DFT results

We ran DFT-PBEsol on the potassium aluminum fluoride K2AlF6 [P-3m1] and found that its elastic constant C44 is 11.26 GPa, its Poisson's ratio (Hill average) is 0.320, its longitudinal speed of sound in a polycrystal is 3.943 km/s, its transverse speed of sound in a polycrystal is 2.028 km/s and its elastic Debye temperature is 281.2 K.